{"formula": "one platinum atom incorporated on the cobalt sublattice of CoSi at 0.9 Å below the Co/Si-terminated (100) face", "xc": "r²SCAN+rVV10 on rescaled rev-vdW-DF2 geometries", "remark": "the same calculation in rev-vdW-DF2 missed its lab check on pure metals; the slab may have a lower magnetic state", "segregation energy E_seg with respect to the same type of site at a depth of 4.3 Å (negative if this site is favoured) [eV]": -0.84}
{"formula": "GaN", "sg": "P6₃mc, hexagonal", "case": "Mg_Ga at the inversion domain boundary with the IDB* structure on the (101̄0) plane, in the q = -1 charge state", "xc": "HSE06 on r²SCAN geometries", "remark": "not checked against measurements", "segregation energy at the site closest to the fault plane (negative = bound) [eV]": -0.092}